First-principles data

| Compound | Case | Theory | Remark | I_IR per cell (E ⊥ surface) [km/mol] |
|---|---|---|---|---|
| hydroxylated MgO(111), with 13.1 bridging OH per nm² | band of the symmetric Hf-Cl stretch of Cl bonded to Hf (mixed with the motion of the slab's own bonds; one mode per cell) at the reacting site after the step O-H* + HfCl4 → O-HfCl3* + HCl, 0.9 nm² cell | r2SCAN+rVV10 | not checked against measurements; the product may have lower forms; less sure, as it couples to atoms that were held | 41 |